{"formula": "triclinic C5H8Cl8N6O4P6", "sg": "P-1", "xc": "r2SCAN+rVV10", "mean Bader charge (C) [e]": 0.34, "mean Bader charge (H) [e]": 0.08, "mean Bader charge (P) [e]": 3.48, "mean Bader charge (O) [e]": -1.37, "mean Bader charge (N) [e]": -2.14, "mean Bader charge (Cl) [e]": -0.62}
{"formula": "tetragonal Sr4AgIn3", "sg": "P4/mmm", "xc": "r2SCAN", "mean Bader charge (Sr) [e]": 1.28, "mean Bader charge (Ag) [e]": -1.27, "mean Bader charge (In) [e]": -1.28}
{"formula": "tetragonal PdPt12Zn3", "sg": "P4/mmm", "xc": "r2SCAN", "mean Bader charge (Pd) [e]": 0.19, "mean Bader charge (Pt) [e]": -0.22, "mean Bader charge (Zn) [e]": 0.82}
{"formula": "trigonal CsPbScI6", "sg": "P312", "xc": "r2SCAN+rVV10", "mean Bader charge (Cs) [e]": 0.84, "mean Bader charge (Pb) [e]": 1.02, "mean Bader charge (Sc) [e]": 1.82, "mean Bader charge (I) [e]": -0.61}
{"formula": "C12H10Br3N3O2", "sg": "P-1", "xc": "r2SCAN+rVV10", "mean Bader charge (C) [e]": 0.33, "mean Bader charge (H) [e]": 0.33, "mean Bader charge (O) [e]": -1.22, "mean Bader charge (N) [e]": -1.33, "mean Bader charge (Br) [e]": -0.25}
{"formula": "monoclinic KNaCdO2", "sg": "C2/m", "xc": "r2SCAN", "mean Bader charge (K) [e]": 0.81, "mean Bader charge (Na) [e]": 0.84, "mean Bader charge (Cd) [e]": 0.98, "mean Bader charge (O) [e]": -1.32}
{"formula": "monoclinic nickel pyrovanadate (Ni2V2O7)", "sg": "C2/m", "xc": "r2SCAN+U", "mean Bader charge (Ni) [e]": 1.42, "mean Bader charge (V) [e]": 2.34, "mean Bader charge (O) [e]": -1.07}
{"formula": "CsCl-type MnHg", "sg": "Pm-3m", "xc": "r2SCAN", "mean Bader charge (Mn) [e]": 0.80, "mean Bader charge (Hg) [e]": -0.80}
{"formula": "cubic IrPdCuSn", "sg": "F-43m", "xc": "r2SCAN", "mean Bader charge (Ir) [e]": -0.88, "mean Bader charge (Pd) [e]": -0.35, "mean Bader charge (Cu) [e]": 0.28, "mean Bader charge (Sn) [e]": 0.94}
{"formula": "orthorhombic NbPd2Pt", "sg": "Pmmn", "xc": "r2SCAN", "mean Bader charge (Nb) [e]": 1.58, "mean Bader charge (Pd) [e]": -0.37, "mean Bader charge (Pt) [e]": -0.84}
{"formula": "monoclinic Li2NiP4O12", "sg": "Cc", "xc": "r2SCAN+U", "mean Bader charge (Li) [e]": 0.92, "mean Bader charge (Ni) [e]": 1.45, "mean Bader charge (P) [e]": 3.88, "mean Bader charge (O) [e]": -1.57}
{"formula": "hexagonal Sc3CoRu2Ga3", "sg": "P-62m", "xc": "r2SCAN", "mean Bader charge (Sc) [e]": 1.52, "mean Bader charge (Co) [e]": -0.85, "mean Bader charge (Ru) [e]": -1.55, "mean Bader charge (Ga) [e]": -0.21}